crystal & space group & system & theory & transition-state energy for splitting NH3 by a learned potential, which relaxed the structures [eV] & adsorption energy of whole NH3 by a learned potential, which relaxed the structures [eV] & energy of NH3's fragments side by side by a learned potential, which relaxed the structures [eV] \\
\hline
ZnNi₂Ba & R3̄m, No. 166 & (0001) surface & PET-MAD & -0.14 & -0.78 & -1.48 \\
Al₂Ba₃Ge₂ & Immm, No. 71 & (001) surface & PET-MAD & 0.32 & -0.53 & -0.64 \\
MgCa₂Ge₂ & P4/mbm, No. 127 & (201) surface & PET-MAD & 0.13 & -0.84 & -0.67 \\
CoLaGe & P4/nmm, No. 129 & (001) surface & PET-MAD & 0.41 & -0.54 & -0.48 \\